First-principles data

Compound	Space group	Case	experiment	Method	Zero-frequency IPA refractive index n(0)	Zero-frequency birefringence at the independent-particle level
monoclinic Ra1 Te4 Th1	P21	gap: G0W0, wavelength: 1064, thickness: 500	-	r2SCAN+rVV10 with independent particles and G0W0's gap, at long wavelengths	3.82	1.432
LaAgCdAs2	P3m1	gap: HSE06, wavelength: 2000, thickness: 500	-	r2SCAN+rVV10 with independent particles and HSE06's gap, at long wavelengths	3.76	0.070
GeS2	P42/nmc	gap: HSE06, wavelength: 589, thickness: 500	GeS2 (amorphous): refractive index = 2.2 (at 589 nm)	r2SCAN with independent particles and HSE06's gap, at long wavelengths	2.34	0.001
tetragonal B10 C2 K1 Na1	I4mm	gap: G0W0, wavelength: 1550, thickness: 500	-	r2SCAN with independent particles and G0W0's gap, at long wavelengths	2.35	0.063
tetragonal Ag2 As1 K1	P4/nmm	gap: own, wavelength: 589, thickness: 500	-	r2SCAN with independent particles and r2SCAN's gap, at long wavelengths	3.01	0.606
RbNbS2	R3m	gap: HSE06, wavelength: 589, thickness: 500	-	r2SCAN+rVV10 with independent particles and HSE06's gap, at long wavelengths	3.24	0.796
tetragonal Ag2 Be1 Ge1 Te4	I-4	gap: HSE06, wavelength: 589, thickness: 500	-	r2SCAN+rVV10 with independent particles and HSE06's gap, at long wavelengths	3.22	0.019
orthorhombic Cs2 Ga1 Na1 P2	Ibam	gap: HSE06, wavelength: 589, thickness: 500	-	r2SCAN with independent particles and HSE06's gap, at long wavelengths	2.54	0.163
orthorhombic Cu1 K1 S2 Te1 Th1	Cmcm	gap: HSE06, wavelength: 589, thickness: 500	-	r2SCAN with independent particles and HSE06's gap, at long wavelengths	2.38	0.297
rhombohedral Hf1 N1 O2 Y1	R3m	gap: HSE06, wavelength: 589, thickness: 500	-	r2SCAN+rVV10 with independent particles and HSE06's gap, at long wavelengths	2.16	0.116
KAlH2F2	P4/mmm	gap: HSE06, wavelength: 589, thickness: 500	-	r2SCAN+rVV10 with independent particles and HSE06's gap, at long wavelengths	1.52	0.031
orthorhombic zinc aluminum selenide (ZnAl2Se4)	Pmm2	gap: HSE06, wavelength: 589, thickness: 500	-	r2SCAN with independent particles and HSE06's gap, at long wavelengths	2.39	0.050
rhombohedral zinc thioaluminate (ZnAl2S4)	R-3m	gap: HSE06, wavelength: 589, thickness: 500	-	r2SCAN with independent particles and HSE06's gap, at long wavelengths	2.26	0.062
LiGaCl4	I-4	gap: HSE06, wavelength: 589, thickness: 500	-	r2SCAN+rVV10 with independent particles and HSE06's gap, at long wavelengths	1.67	0.001
triclinic As5 Cu1 Hg1 Si3	P1	gap: HSE06, wavelength: 589, thickness: 500	-	r2SCAN with independent particles and HSE06's gap, at long wavelengths	3.76	0.222
trigonal Br1 Cl4 Ge1	P-3	gap: HSE06, wavelength: 589, thickness: 500	-	r2SCAN with independent particles and HSE06's gap, at long wavelengths	1.62	0.099
T2-MgAl2C2	-	gap: HSE06, wavelength: 589, thickness: 500	-	r2SCAN with independent particles and HSE06's gap, at long wavelengths	2.63	0.196
ZrSnS4	P-3m1	gap: HSE06, wavelength: 589, thickness: 500	-	r2SCAN+rVV10 with independent particles and HSE06's gap, at long wavelengths	2.76	0.264
rhombohedral ordered GeTe0.5Se0.5	R-3m	gap: G0W0, wavelength: 1064, thickness: 500	-	r2SCAN with independent particles and G0W0's gap, at long wavelengths	4.41	1.049
CsInBr3	Fm-3m	gap: HSE06, wavelength: 589, thickness: 500	-	r2SCAN+rVV10 with independent particles and HSE06's gap, at long wavelengths	2.29	0.000
tetragonal Cu2 O2 Sr1	I41/amd	gap: HSE06, wavelength: 589, thickness: 500	-	r2SCAN with independent particles and HSE06's gap, at long wavelengths	2.23	0.051
trigonal Ba2 Br3 Cd1 I3	P31m	gap: HSE06, wavelength: 589, thickness: 500	-	r2SCAN+rVV10 with independent particles and HSE06's gap, at long wavelengths	2.09	0.079
rhombohedral Ag1 Li1 Sn2 Te3	R3m	gap: HSE06, wavelength: 589, thickness: 500	-	r2SCAN+rVV10 with independent particles and HSE06's gap, at long wavelengths	4.51	0.363
trigonal Ag1 Mg1 S3 Y1	P3m1	gap: HSE06, wavelength: 589, thickness: 500	-	PBEsol with independent particles and HSE06's gap, at long wavelengths	2.42	0.012
monoclinic Ag1 La1 Se2	P21/c	gap: HSE06, wavelength: 589, thickness: 500	-	r2SCAN with independent particles and HSE06's gap, at long wavelengths	2.84	0.095